[PBEsol] triclinic ordered Hg₀.₄Zn₀.₆S (space group P1), neutral interstitial H, simulation box of 30 atoms: theoretical occupied-unoccupied gap = 0.000 eV
[HSE06] nevskite (BiSe) (space group P-3m1), Sb substituting for Bi (site 2 of 3), 16.7% Sb: theoretical occupied-unoccupied gap = 0.121 eV
[HSE06] WMoS3Te (space group P3m1), neutral Te vacancy (site 2 of 2), 36-atom cell: theoretical occupied-unoccupied gap = 0.075 eV
[HSE03] rhombohedral BiSb₇ (space group R3m), neutral Bi antisite on the Sb site (site 3 of 3), simulation box of 32 atoms: theoretical occupied-unoccupied gap = 0.000 eV
[SCAN] cubic Sn₃PbSe₄ (space group Pm3̄m), Ge substituting for Pb, substitution level 1/4: theoretical occupied-unoccupied gap = 0.000 eV
[r2SCAN+rVV10] Bi4Se3Te3 (space group Cm), Ge substituting for Bi (site 3 of 4), 1 in 12 (remark: doubtful: the moment doesn't fit the electron count, so bands are partly filled on this k-mesh): theoretical occupied-unoccupied gap = 0.000 eV
[r²SCAN] hafnium(IV) telluride, Bi substituting for Te in a sheet, substitution level 1/24: theoretical occupied-unoccupied gap = 0.000 eV
[SCAN] trigonal MgHgSeTe (space group P3m1): theoretical occupied-unoccupied gap = 0.071 eV
[PBE] chalcopyrite zinc germanium diarsenide, Se substituting for As, substitution level 1/16: theoretical occupied-unoccupied gap = 0.000 eV
[optB86b-vdW] Al4N3P (space group P-43m), neutral H interstitial, 64-atom cell: theoretical occupied-unoccupied gap = 0.000 eV
[PBE] HfZrSe4 (space group I-4m2), neutral Se vacancy (next to 1 Hf and 2 Zr), 30-atom cell: theoretical occupied-unoccupied gap = 0.000 eV
[HSE06@PBE] InGaAl2N4 (space group Pm), neutral N interstitial, 32-atom cell: theoretical occupied-unoccupied gap = 1.745 eV, net μ_spin per cell = 1 μ_B, maximum site-projected spin moment = 0.237 μ_B
[LDA] monoclinic Ge₂BiSbTe₅ (space group Cm), Pb substituting for Sb, substitution level 1/4: theoretical occupied-unoccupied gap = 0.000 eV
[PBE] monoclinic ordered Sn₀.₂Si₀.₃Ge₀.₅ (space group Cm), In substituting for Sn (site 2 of 2), substitution level 1/6: theoretical occupied-unoccupied gap = 0.000 eV
[r²SCAN] hexagonal barium metatitanate, Ni substituting for Ti (site 2 of 2), substitution level 1/6: theoretical occupied-unoccupied gap = 1.216 eV
[r²SCAN] trigonal SnSi₅C₆ (space group P3m1), neutral Si self-interstitial, simulation box of 48 atoms: theoretical occupied-unoccupied gap = 0.029 eV